Calculated properties

Calculations on a rhombohedral Cd3 Hg1 S2 Se2(11-20) slab (space group R3m, no. 160) (6.3 Å thick film) with HSE06 hybrid DFT yield an ionization energy of 6.2 eV. Calculations on the point defect Ag_Pd in orthorhombic Al2 Pd1 (space group Pnma, no. 62) (1 out of 8) with r2SCAN+D3(BJ) yield a density of states within about 0.4 eV of the Fermi level of 0.221 states/eV per atom.